Crystal & Space group & Case & Theory & Electron band mass [m_0] \\
\hline
NaCaBO₃ & C2/c & - & LAK & 0.52 \\
LiAu₇O₄ & C2/m & - & DFT-r2SCAN & 1.50 \\
B₂NP & Cmm2 & - & PBE+D3 & 0.43 \\
AlN & P63/mmc & at 1.5 GPa & DFT (LDA) & 0.28 \\